Calculated properties

GGA-PBEsol gives inverse perovskite Sr3SnO (+1.2% isotropic strain within the (001) plane) a lowest zone-center optical phonon frequency (negative if imaginary) of 79.78 cm⁻¹.
r²SCAN predicts that ScSe [P6_3/mmc] has a lowest zone-center optical phonon frequency (negative if imaginary) of 159.5 cm⁻¹.
MEAM (force field) predicts that L12 TiCo3 (-3.6% isotropic strain within the (111) plane) has a lowest zone-center optical phonon frequency (negative if imaginary) of 167.5 cm⁻¹.
r²SCAN gives GeSi9 [R3m] a lowest zone-center optical phonon frequency (negative if imaginary) of 74.73 cm⁻¹, a directionally averaged lattice thermal conductivity κL at 300 K of 76.57 W m-1 K-1, a κ_lat ⊥ c at 300 K of 91.12 W m-1 K-1, a c-axis component of the lattice thermal conductivity tensor at 300 K of 47.47 W m-1 K-1 and a directionally averaged lattice thermal conductivity at 300 K without isotope scattering of 84.45 W m-1 K-1. Measurements on Si0.9Ge0.1 (alloy, Fd-3m) find a thermal conductivity of 10 W/(m K) (323 K, approximate value, thin film).
HISS predicts that NiAs-type NbS [P6_3/mmc] (biaxially strained by +3% in the (10-10) plane, cell otherwise fixed) has a lowest zone-center optical phonon frequency (negative if imaginary) of 135.2 cm⁻¹.
PET-OMat-S (machine-learned potential) gives C54 TiGe2 a lowest zone-center optical phonon frequency (negative if imaginary) of 95.06 cm⁻¹.
GGA-PBEsol predicts that CsCa2TaO5 [Immm] (on the lattice of RbCa2TaO5) has a lowest zone-center optical phonon frequency (negative if imaginary) of 87.60 cm⁻¹, a ⟨ε∞⟩ of 4.315 and a directionally averaged long-wavelength refractive index of 2.077.
GGA-PBEsol gives SnCo3Ge2 [P6/mmm] a lowest zone-center optical phonon frequency (negative if imaginary) of 93.10 cm⁻¹.
GGA-PBEsol predicts that Sb3AlNAs3 [Cm] (+3% isotropic strain within the (001) plane) has a lowest zone-center optical phonon frequency (negative if imaginary) of 29.00 cm⁻¹.
MACE-MPA-0 (machine-learned potential) predicts that TaW2Mo [Imm2] has a lowest zone-center optical phonon frequency (negative if imaginary) of 142.9 cm⁻¹.
GGA-PBEsol predicts that NaSrSCl [R3m] has a lowest zone-center optical phonon frequency (negative if imaginary) of 111.5 cm⁻¹, a ⟨ε∞⟩ of 3.553, a directionally averaged lattice thermal conductivity κL at 300 K of 2.194 W m-1 K-1, a κ_lat ⊥ c at 300 K of 2.710 W m-1 K-1, a c-axis component of the lattice thermal conductivity tensor at 300 K of 1.161 W m-1 K-1 and a directionally averaged lattice thermal conductivity at 300 K without isotope scattering of 2.204 W m-1 K-1.
MACE-MPA-0 (machine-learned potential) gives CrCl3 [R-3c] a lowest zone-center optical phonon frequency (negative if imaginary) of 118.7 cm⁻¹.
GGA-PBEsol gives Sc5AgS8 [F-43m] a lowest zone-center optical phonon frequency (negative if imaginary) of 81.32 cm⁻¹.
GGA-PBEsol gives Ca2HgO3 [R-3m] a lowest zone-center optical phonon frequency (negative if imaginary) of 97.02 cm⁻¹.
GGA-PBEsol gives CsYIn2I4Br2 [P1] a lowest zone-center optical phonon frequency (negative if imaginary) of 24.44 cm⁻¹, a ⟨ε∞⟩ of 4.454 and a directionally averaged long-wavelength refractive index of 2.111.
PET-OMat-S (machine-learned potential) predicts that LaRu2Si2N [I4/mmm] (uniaxial ε_[110] = +3%, ε⊥ = 0) has a lowest zone-center optical phonon frequency (negative if imaginary) of 25.62 cm⁻¹.